CsBr2F in Pmmm | r2SCAN+rVV10 | net magnetic moment μ 0.00 μB per atom
AcTh₂PS₄ in P2₁2₁2₁, orthorhombic | r2SCAN+rVV10 | net magnetic moment μ 0.00 μB per atom
BaCd₂Zn₂ in I4/mmm, tetragonal | DFT (r2SCAN) | net magnetic moment μ 0.00 μB per atom
Cs3CoCl5 in I4/mcm | r2SCAN+U+rVV10 (remark: the magnetic order is undecided) | net magnetic moment μ 0.33 μB per atom
LuMnFeO4 in Imma | DFT (r2SCAN) | net magnetic moment μ 0.00 μB per atom
Na₂NiVCl₆ in R3, rhombohedral | r2SCAN+U | net magnetic moment μ 0.10 μB per atom
CuCoO(PO₄) in C2/c, monoclinic | r2SCANh | net magnetic moment μ 0.00 μB per atom
TlPaF₆ in P6₃/mmc, hexagonal | DFT (r2SCAN) | net magnetic moment μ 0.00 μB per atom
KLuO2 in P63/mmc | DFT (PBE) | net magnetic moment μ 0.00 μB per atom
La₂CdSe₄ in I4̄2d, tetragonal | DFT (r2SCAN) | net magnetic moment μ 0.00 μB per atom
KReO₄ in I4₁/a, tetragonal | r2SCAN+rVV10 | net magnetic moment μ 0.00 μB per atom
PdTeS in P21 | r2SCAN+rVV10 | net magnetic moment μ 0.00 μB per atom